Calculated properties

Compound; Space group; Method; Result
WV2C2; R-3m; HSE06; bulk modulus 283 GPa
VWSe2Te2; P3m1; r²SCAN+rVV10; net moment 0.2 μB per atom